| compound | space group | method | result | experimental value |
|---|---|---|---|---|
| B4NpTc | Cmmm, No. 65 | time-dependent LDA | main EELS peak energy (TDDFT) 27.2 eV | - |
| S4SiSn2 | P21, No. 4 | r²SCAN | high-frequency dielectric constant 7.48 | - |
| NaTe3 | Cmcm, No. 63 | r2SCAN+rVV10, from the optical spectrum | ωp,intra 7.78 eV | - |
| B2O6S | C2, No. 5 | r2SCAN+rVV10 | V/N 10.7 Å³/atom | - |
| HfSnB | P-6m2 | r²SCAN | E_f -0.60 eV atom⁻¹ | - |
| Bi2Te3 | C2/m, No. 12 | r2SCAN+D4 | calculated energy gap 0.43 eV | Bi2Te3 (trigonal, R-3m): band gap 0.13 eV |
| HLuO2 | P21/m, No. 11 | GGA-PBE | ρ 8.10 g/cm3; E_compound − E_competing phases 6 meV/atom; cohesive energy 5.76 eV atom⁻¹ | - |
| Ac2MgSnO6 | P21/c | r²SCAN | bulk modulus 138 GPa | - |